Q: What does r2SCAN on HSE06 geometries give for a boron-on-nitrogen antisite defect adjacent to a boron-on-nitrogen antisite defect in h-boron nitride (at the measured lattice, charge +1, spin 1/2, about Cs symmetry, nucleus: B with 2 N at 1.44 to 1.45 Å and 1 B at 1.79 Å, 1.79 Å from the atom with the most spin, mean of 2 alike)?
A: The nuclear quadrupole coupling constant of ¹¹B is 3.57 MHz and the net unpaired spin inside the atomic Voronoi polyhedron is 0.004 electrons.

Task: estimate the r2SCAN on HSE06 geometries result for a silicon-on-carbon antisite defect adjacent to boron replacing carbon in 4H-carborundum (4H polytype, charge 0, spin 1/2, on the quasi-cubic site of C and the quasi-cubic site of C, about C1 symmetry, nucleus: B with 4 Si at 1.92 to 1.98 Å, part of the defect and with the most spin).
Answer: nuclear quadrupole coupling constant of ¹¹B 1.36 MHz and net unpaired spin inside the atomic Voronoi polyhedron 0.224 electrons

Task: estimate the r2SCAN on HSE06 geometries result for a nitrogen-on-oxygen antisite defect adjacent to boron replacing silicon in orthorhombic disilicon dinitride oxide in Cmc21 (charge 0, spin 1, about C1 symmetry, nucleus: B with 4 N at 1.55 to 1.59 Å, part of the defect, 1.59 Å from the atom with the most spin).
Answer: nuclear quadrupole coupling constant of ¹¹B 0.84 MHz and net unpaired spin inside the atomic Voronoi polyhedron -0.032 electrons

Q: What does r2SCAN on HSE06 geometries give for manganese replacing gallium adjacent to boron replacing gallium in wurtzite gallium mononitride in P63mc (charge 0, spin 2, about C1 symmetry, nucleus: B with 4 N at 1.62 to 1.68 Å, part of the defect, 3.14 Å from the atom with the most spin)?
A: The nuclear quadrupole coupling constant of ¹¹B is -0.24 MHz and the net unpaired spin inside the atomic Voronoi polyhedron is 0.015 electrons.

Q: What does DFT-HSE06 give for sodium replacing magnesium adjacent to boron replacing magnesium in rock-salt magnesium monoxide (charge -1, spin 1/2, about Cs symmetry, nucleus: B with 3 O at 1.52 to 1.57 Å, 2 Mg at 2.53 Å and 1 Na at 2.56 Å, part of the defect and with the most spin)?
A: The nuclear quadrupole coupling constant of ¹¹B is -1.39 MHz, the quadrupole asymmetry parameter is 0.59, the net unpaired spin inside the atomic Voronoi polyhedron is 0.646 electrons, the s-projected spin magnetization within the atom's PAW sphere is 0.125 electrons and the atomic p spin population ρp (PAW sphere) is 0.271 electrons.

Q: What does r2SCAN on HSE06 geometries give for substitutional beryllium adjacent to substitutional boron in cubic diamond (carbon) (charge 0, spin 1/2, about Cs symmetry, nucleus: B with 3 C at 1.53 to 1.54 Å and 1 Be at 2.03 Å, part of the defect, 2.82 Å from the atom with the most spin) (remark: probably depends on the cell's size)?
A: The nuclear quadrupole coupling constant of ¹¹B is 4.88 MHz and the net unpaired spin inside the atomic Voronoi polyhedron is 0.000 electrons.

Task: estimate the r2SCAN on HSE06 geometries result for Al on Si's site next to B on Si's site in beta-Si3N4 in P63/m (charge -1, spin 1/2, about Cs symmetry, nucleus: B with 4 N at 1.59 to 1.63 Å, part of the defect, 1.63 Å from the atom with the most spin).
Answer: nuclear quadrupole coupling constant of ¹¹B 0.31 MHz and net unpaired spin inside the atomic Voronoi polyhedron -0.013 electrons